(001) tetragonal TaAuAl surface (space group P4/nmm), 8.7 Å thick layer; DFT-LDA (remark: doubtful: it includes the strain energy of another functional's geometry); surface energy: 1.31 J m-2
Sc4NiPt3Pd4Zn2Cd2 (space group Fmm2); MACE-MPA-0 (machine-learned potential); S-wave velocity of the polycrystalline material: 2.148 km/s; Θ<sub>D</sub> (elastic): 281.3 K
MnV2O4 (space group I41/amd), Cu substituting for Mn, 1 in 4; WC (remark: not the ground state); DOS near E<sub>F</sub> (about ±0.4 eV): 0.734 states/eV per atom; spin polarisation near the Fermi level: 85.34 %; net spin magnetization integrated over the cell: 29.65 μB; max. atomic spin moment m<sub>s</sub>: 4.448 μB
Ni3Ge2 (space group Pmma); hybrid DFT (HSE06) (remark: doubtful: it includes the strain energy of another functional's geometry); enthalpy of formation: -0.31 eV/atom
Ca2LuSbO6 (space group R-3); r2SCAN+D4; electron effective mass m*: 0.41 mₑ
monoclinic MgHf<sub>4</sub>S<sub>8</sub> (space group C2/m), neutral Hf vacancy (site 1 of 2), 26-atom simulation cell, with respect to the elemental phases; DFT (r2SCAN); formation enthalpy: 3.24 eV
La<sub>3</sub>Bi<sub>7</sub>, slab cut parallel to the (010) plane, ≈13 Å thick, Bi → As substitution at the outermost Bi sites; DFT (r2SCAN); electron work function: 3.38 eV
hexagonal Fe<sub>3</sub>As (space group P6<sub>3</sub>/mmc); hybrid DFT (HSE06); net magnetization: 2.08 μB per atom
monoclinic Ba<sub>3</sub>LaO<sub>4</sub> (space group C2/m); SevenNet-0 (machine-learned potential); lowest optical phonon frequency at Γ (imaginary shown as negative): 54.77 1/cm
rhombohedral BaTiH<sub>4</sub> (space group R-3m), neutral H vacancy (9-fold site), 42-atom simulation cell, with respect to the elemental phases; SevenNet-0 (machine-learned potential) (remark: doubtful: the cells may differ in a second way, such as a distortion that only some of them made, so their differences needn't come from the stated change); formation enthalpy: -0.46 eV
(100) orthorhombic MgHg<sub>2</sub>Te<sub>3</sub> surface (space group Imm2), 9.2 Å thick layer; LAK; ionisation energy: 5.36 eV
Pb3SnS4 (space group Cmmm), In substituting for Pb (site 2 of 2), 1 in 12; DFT (PBEsol); calculated energy of the lowest unoccupied state relative to the highest occupied state: 0.000 eV
tetragonal Hf<sub>2</sub>Ge (space group I4/mcm), Zr-for-Hf substitution, on 1 of 16 sublattice sites; HSE03; DOS near E<sub>F</sub> (about ±0.4 eV): 0.336 states/eV per atom
trigonal PdAu<sub>3</sub>In<sub>3</sub>Sn<sub>3</sub> (space group P3m1), neutral Pd-on-Sn antisite defect (6-fold site), 30-atom simulation cell, with respect to the elemental phases; DFT (PBEsol); formation enthalpy: 0.69 eV
(110) tetragonal Pt<sub>4</sub>Pd<sub>5</sub>Zn<sub>4</sub> surface (space group I4/m), 20.5 Å thick layer; HISS; electron work function: 4.94 eV
CuVO3 (space group Cm), (010) surface, 6.3 Å film; vdW-DF2; ionisation energy: 5.54 eV